Relaxed structures from a DFT study of these cases:
- solid Dy(bipy)(hfac)3; molecular crystal, an ordered model of a disordered crystal
- gaseous Dy(bipy)(hfac)3; an ordered model of a disordered crystal

They can include metastable forms, forms that only their symmetry keeps from distorting, and reference structures, such as a clean host or a free molecule. Many lattices were held, and may come from another functional.

The crystal (DyC25H11N2O6F18), relaxed in rev-vdW-DF2 with the lattice free:
{"group": "P2_1/c", "cell": {"a": 21.613, "b": 18.721, "c": 15.616, "beta": 108.89}, "sites": [["C", "4e", 0.0016, 0.1451, 0.3176], ["C", "4e", 0.0213, 0.7069, 0.153], ["C", "4e", 0.0435, 0.0805, 0.1026], ["C", "4e", 0.0472, 0.1589, 0.0745], ["C", "4e", 0.055, 0.5719, 0.1133], ["C", "4e", 0.0562, 0.1233, 0.6165], ["C", "4e", 0.0637, 0.6997, 0.1027], ["C", "4e", 0.0702, 0.0022, 0.5938], ["C", "4e", 0.0803, 0.6316, 0.082], ["C", "4e", 0.085, 0.0328, 0.0782], ["C", "4e", 0.0889, 0.5388, 0.605], ["C", "4e", 0.0924, 0.1431, 0.561], ["C", "4e", 0.1067, 0.0184, 0.5368], ["C", "4e", 0.1181, 0.0895, 0.5207], ["C", "4e", 0.127, 0.1345, 0.8377], ["C", "4e", 0.1302, 0.6239, 0.8514], ["C", "4e", 0.1375, 0.5876, 0.579], ["C", "4e", 0.1476, 0.2137, 0.8553], ["C", "4e", 0.1528, 0.7019, 0.8745], ["C", "4e", 0.1613, 0.0113, 0.8303], ["C", "4e", 0.1614, 0.501, 0.8329], ["C", "4e", 0.1761, 0.0844, 0.8427], ["C", "4e", 0.1783, 0.5723, 0.8555], ["C", "4e", 0.2162, 0.053, 0.3361], ["C", "4e", 0.2163, 0.541, 0.3292], ["C", "4e", 0.2791, 0.2044, 0.1584], ["C", "4e", 0.2865, 0.7117, 0.1751], ["C", "4e", 0.3155, 0.1691, 0.6447], ["C", "4e", 0.3309, 0.6674, 0.6519], ["C", "4e", 0.3328, 0.2415, 0.6579], ["C", "4e", 0.3392, 0.0404, 0.6178], ["C", "4e", 0.3444, 0.7383, 0.6798], ["C", "4e", 0.3584, 0.5393, 0.6382], ["C", "4e", 0.3623, 0.1179, 0.6426], ["C", "4e", 0.3702, 0.1614, 0.9583], ["C", "4e", 0.3802, 0.6539, 0.9482], ["C", "4e", 0.3811, 0.6171, 0.6639], ["C", "4e", 0.3849, 0.2319, 0.9441], ["C", "4e", 0.394, 0.1067, 0.9173], ["C", "4e", 0.4204, 0.1197, 0.4067], ["C", "4e", 0.4213, 0.7217, 0.4375], ["C", "4e", 0.4231, 0.2465, 0.8888], ["C", "4e", 0.425, 0.7056, 0.9191], ["C", "4e", 0.4313, 0.1249, 0.8625], ["C", "4e", 0.4405, 0.0523, 0.389], ["C", "4e", 0.4427, 0.1802, 0.3731], ["C", "4e", 0.4429, 0.5923, 0.4187], ["C", "4e", 0.4577, 0.6715, 0.4074], ["C", "4e", 0.4839, 0.0467, 0.3401], ["C", "4e", 0.4956, 0.6093, 0.1908], ["Dy", "4e", 0.0009, 0.5246, 0.7444], ["Dy", "4e", 0.4942, 0.2225, 0.7269], ["F", "4e", 0.0099, 0.2029, 0.1061], ["F", "4e", 0.0284, 0.1662, 0.9828], ["F", "4e", 0.1056, 0.6396, 0.5204], ["F", "4e", 0.1103, 0.1828, 0.1078], ["F", "4e", 0.1149, 0.2458, 0.282], ["F", "4e", 0.118, 0.7339, 0.9224], ["F", "4e", 0.1325, 0.2398, 0.9276], ["F", "4e", 0.1427, 0.7397, 0.7966], ["F", "4e", 0.1761, 0.5518, 0.5398], ["F", "4e", 0.1778, 0.6207, 0.6544], ["F", "4e", 0.198, 0.0942, 0.2607], ["F", "4e", 0.2065, 0.562, 0.2418], ["F", "4e", 0.2127, 0.2247, 0.8718], ["F", "4e", 0.2167, 0.6002, 0.3789], ["F", "4e", 0.2173, 0.7075, 0.9234], ["F", "4e", 0.2274, 0.0982, 0.409], ["F", "4e", 0.2285, 0.7346, 0.1162], ["F", "4e", 0.2309, 0.2352, 0.1841], ["F", "4e", 0.2508, 0.176, 0.0737], ["F", "4e", 0.274, 0.0215, 0.3425], ["F", "4e", 0.2745, 0.0304, 0.6057], ["F", "4e", 0.2767, 0.5105, 0.3601], ["F", "4e", 0.2794, 0.7083, 0.259], ["F", "4e", 0.297, 0.6444, 0.151], ["F", "4e", 0.3046, 0.1498, 0.2154], ["F", "4e", 0.3138, 0.5352, 0.5532], ["F", "4e", 0.3285, 0.5135, 0.6969], ["F", "4e", 0.3316, 0.6303, 0.8729], ["F", "4e", 0.3497, 0.0209, 0.5395], ["F", "4e", 0.3513, 0.6834, 0.005], ["F", "4e", 0.3734, 0.5052, 0.1838], ["F", "4e", 0.3905, 0.5723, 0.3464], ["F", "4e", 0.4084, 0.0049, 0.1412], ["F", "4e", 0.4138, 0.5954, 0.99], ["F", "4e", 0.427, 0.5794, 0.495], ["F", "4e", 0.4933, 0.5489, 0.4202], ["H", "4e", 0.0066, 0.7407, 0.6703], ["H", "4e", 0.0342, 0.1481, 0.2772], ["H", "4e", 0.0344, 0.1634, 0.6487], ["H", "4e", 0.0838, 0.7466, 0.0796], ["H", "4e", 0.1, 0.1993, 0.5497], ["H", "4e", 0.1135, 0.6253, 0.0429], ["H", "4e", 0.1159, 0.0524, 0.0405], ["H", "4e", 0.126, 0.5241, 0.0049], ["H", "4e", 0.1462, 0.103, 0.4762], ["H", "4e", 0.2264, 0.1022, 0.8574], ["H", "4e", 0.2293, 0.5884, 0.8754], ["H", "4e", 0.2652, 0.1529, 0.6337], ["H", "4e", 0.2803, 0.6501, 0.6231], ["H", "4e", 0.3414, 0.1493, 0.0025], ["H", "4e", 0.3674, 0.2248, 0.4769], ["H", "4e", 0.3845, 0.0508, 0.9279], ["H", "4e", 0.3868, 0.1245, 0.4455], ["H", "4e", 0.3883, 0.7037, 0.4731], ["H", "4e", 0.4226, 0.0047, 0.4136], ["H", "4e", 0.4516, 0.0838, 0.8296], ["H", "4e", 0.4613, 0.6077, 0.229], ["H", "4e", 0.4984, 0.0051, 0.6741], ["N", "4e", 0.0151, 0.5791, 0.1641], ["N", "4e", 0.0458, 0.0548, 0.6335], ["N", "4e", 0.4451, 0.1929, 0.8476], ["N", "4e", 0.484, 0.1745, 0.3238], ["O", "4e", 0.005, 0.0672, 0.1464], ["O", "4e", 0.0575, 0.5693, 0.6506], ["O", "4e", 0.0661, 0.1235, 0.8183], ["O", "4e", 0.0689, 0.6147, 0.8279], ["O", "4e", 0.1046, 0.0262, 0.3088], ["O", "4e", 0.1062, 0.5176, 0.316], ["O", "4e", 0.3881, 0.2313, 0.1675], ["O", "4e", 0.4003, 0.7335, 0.2143], ["O", "4e", 0.4232, 0.1272, 0.6592], ["O", "4e", 0.4422, 0.6274, 0.696], ["O", "4e", 0.4593, 0.676, 0.8771], ["O", "4e", 0.4983, 0.6831, 0.3663]]}

A free molecule (25 C, 1 Dy, 18 F, 11 H, 2 N and 6 O atoms), relaxed in rev-vdW-DF2:
63
pbc="F F F"
H 0.063 -3.992 4.559
H 4.224 1.585 3.974
H -1.403 -4.466 2.559
H 4.146 2.761 1.741
H 1.563 -2.018 4.505
H 2.715 -0.345 4.364
H -3.786 -0.087 3.074
H 1.756 -2.075 -4.105
H -0.379 3.588 -3.67
H -1.315 -2.883 0.621
H 2.502 1.963 0.036
F -4.084 -2.78 0.647
F -5.165 -1.077 -0.23
F -5.302 -1.475 1.926
F -0.641 1.013 4.525
F -1.605 2.855 3.806
F -2.811 1.283 4.749
F -0.033 -4.565 -1.93
F 0.569 -4.14 -4.001
F -1.431 -3.565 -3.301
F 3.436 -0.483 -4.641
F 4.13 0.488 -2.796
F 2.612 1.466 -4.048
F -1.515 2.395 -5.378
F -1.196 0.247 -5.048
F -3.068 1.196 -4.391
F 0.747 5.314 -2.487
F 2.127 4.278 -1.125
F 0.267 5.158 -0.349
O -2.425 -0.58 0.068
O -0.98 1.112 1.729
O -0.165 -1.88 -1.387
O 1.59 0.245 -1.714
O -1.247 0.674 -2.3
O 0.1 2.401 -0.588
C 0.073 -3.336 3.687
C 3.537 1.261 3.19
C -0.741 -3.601 2.588
C 3.496 1.915 1.963
C 0.911 -2.226 3.658
C 2.69 0.178 3.409
C -3.036 0.033 2.298
C 1.374 -1.618 -3.197
C -0.446 2.851 -2.875
C -0.699 -2.722 1.508
C 2.583 1.473 1.007
C 0.909 -1.391 2.534
C 1.809 -0.22 2.398
C -3.207 -0.605 1.062
C -1.922 0.853 2.53
C 0.386 -2.277 -2.454
C 1.915 -0.406 -2.75
C -1.099 1.632 -3.111
C 0.097 3.139 -1.618
N 0.093 -1.638 1.483
N 1.752 0.442 1.218
C -4.46 -1.482 0.854
C -1.762 1.513 3.915
C -0.124 -3.65 -2.937
C 3.036 0.26 -3.573
C -1.725 1.376 -4.498
C 0.804 4.492 -1.405
Dy -0.244 0.142 -0.276

A free molecule (25 C, 1 Dy, 18 F, 11 H, 2 N and 6 O atoms), relaxed in rev-vdW-DF2:
63
pbc="F F F"
H -4.399 1.793 3.768
H -3.534 4.012 -2.798
H -2.515 0.39 4.693
H -1.4 3.268 -3.922
H -4.265 2.586 1.422
H -4.003 3.244 -0.487
H -3.344 -3.221 1.442
H 4.396 1.868 1.294
H 3.284 -2.072 -3.372
H -0.61 -0.189 3.173
H 0.132 1.741 -2.667
F -0.039 -4.477 2.676
F -2.183 -4.384 3.146
F -0.81 -2.892 3.994
F -4.584 -0.454 -0.709
F -4.094 -2.178 -1.984
F -5.057 -2.491 -0.034
F 2.245 1.56 4.24
F 4.344 1.375 3.613
F 3.128 -0.427 3.92
F 5.023 2.835 -0.79
F 3.217 3.376 -1.915
F 4.227 1.464 -2.312
F 4.934 -2.986 -1.926
F 4.971 -1.607 -0.215
F 4.03 -3.584 -0.017
F 2.07 -1.497 -5.332
F 0.865 0.278 -4.856
F -0.066 -1.711 -4.873
O -0.223 -2.043 1.359
O -1.878 -1.062 -0.636
O 1.466 0.365 1.822
O 1.859 1.253 -0.784
O 2.135 -1.592 -0.278
O 0.419 -0.742 -2.295
C -3.541 1.526 3.149
C -2.828 3.357 -2.285
C -2.506 0.748 3.663
C -1.653 2.948 -2.911
C -3.466 1.969 1.831
C -3.091 2.924 -0.989
C -2.526 -2.617 1.061
C 3.422 1.478 1.014
C 2.568 -1.744 -2.625
C -1.446 0.42 2.822
C -0.794 2.099 -2.216
C -2.363 1.612 1.047
C -2.177 2.081 -0.348
C -1.264 -2.692 1.667
C -2.728 -1.797 -0.06
C 2.61 0.879 1.987
C 2.967 1.634 -0.301
C 2.859 -1.913 -1.262
C 1.355 -1.177 -3.031
N -1.38 0.826 1.545
N -1.05 1.668 -0.972
C -1.079 -3.632 2.875
C -4.131 -1.745 -0.699
C 3.1 0.846 3.45
C 3.875 2.34 -1.327
C 4.211 -2.538 -0.862
C 1.065 -1.037 -4.539
Dy 0.251 -0.262 -0.044
